Simulation summary

1. PbHOBr (space group P6_3mc): HSE06+BSE refractive index at 589 nm with excitons 2.519